Computed values

| crystal | symmetry | functional | computed energy gap [eV] |
|---|---|---|---|
| SnMgSrTe<sub>4</sub> | I222 | HSE06 | 1.3 |
| TcCs<sub>2</sub>NCl<sub>5</sub> | I4mm | r2SCAN+rVV10 | 1.4 |